[harmonic transition-state theory on rev-vdW-DF2] the reaction CH2C(O)CHCHCHC* + O* → CH2C(O)CCHCHC* + OH* on Rh(211) (remark: this method missed its lab check on barriers): log10 of the forward rate constant in s⁻¹ (200 °C, per site at unit coverages) = 2.3, log10 of the forward rate constant in s⁻¹ (300 °C, per site at unit coverages) = 4.1, log10 of the forward rate constant in s⁻¹ (400 °C, per site at unit coverages) = 5.4, log10 of the backward rate constant in s⁻¹ (300 °C, per site at unit coverages) = 0.9